First-principles data

crystal & symmetry & system & method & remark & result \\
\hline
tetragonal Ta$_{4}$WMo & P4/mmm & - & DFT (r2SCAN) & - & a-axis resistivity at 300 K 11 uOhm cm; c-axis resistivity at 300 K 21 uOhm cm \\
NaNbO2 & P63/mmc & at 600 K & DFT (r2SCAN) & - & cubic-to-harmonic force ratio in percent at classical thermal displacements 17; Γ$_{4ph}$ as a percentage of Γ$_{total}$ for heat-carrying phonons 11; wave-like tunneling share of κ$_{L}$ in percent 2 \\
tetragonal CaRh$_{2}$P$_{2}$ & I4/mmm & - & DFT (r2SCAN) & - & Drude plasma energy 3.0 eV; rms Fermi velocity 0.29 ×10⁶ m/s; density of states at the Fermi level for both spins 0.61 per eV per atom; electron–phonon coupling constant λ 0.57; λ$_{tr}$ 0.53; phonon energy ħω where cumulative λ$_{tr}$(ω) reaches λ$_{tr}$/2 24 meV \\
tetragonal Sc$_{3}$C$_{4}$ & P4/mnc & 300 K & DFT (r2SCAN) & metallic, and in good metals electrons carry most of the heat; the lattice part leaves out scattering by electrons, so may be too high & κ$_{L}$ 7.7 W/m-K; lattice thermal conductivity κ$_{pure}$ of isotopically pure material 7.7 W/m-K; phonon thermal conductivity for a grain size of 100 nm 5.0 W/m-K; lattice thermal diffusivity 3.1 mm²/s; isochoric heat capacity per unit volume 2.47 MJ/(m³ K); heat-capacity-weighted anharmonic linewidth (% of frequency) 1.1 \\
monoclinic OsSbS & P2$_{1}$/c & 300 K & DFT (r2SCAN) & - & lattice thermal conductivity κ$_{L}$ in the a direction 30 W/m-K; LTC along the b-axis 24 W/m-K; lattice part of the thermal conductivity along c 30 W/m-K \\
CaGa2As2 & P63/mmc & - & DFT (r2SCAN) & - & ε$_{∞}$ 11.9; ε$_{0}$ − ε$_{∞}$ 6.04; index of refraction (n) 3.45; double refraction 0.130; sub-bandgap reflectance 0.303; electronic contribution to the polarizability 21.4 Å³ per formula unit \\
cubic Cu$_{6}$CrO$_{8}$ & Pm$\bar{3}$ & - & r²SCAN+U & - & specific isochoric heat capacity c$_{v}$ at T = 298 K 0.517 kJ/(kg K) \\
cubic Ti$_{3}$Zn$_{3}$N & Fd$\bar{3}$m & - & DFT (r2SCAN) & - & root-mean-square displacement of Ti along one axis at 298 K 0.066 Å; root-mean-square displacement of Zn along one axis at 298 K 0.075 Å; root-mean-square displacement of N along one axis at 298 K 0.066 Å \\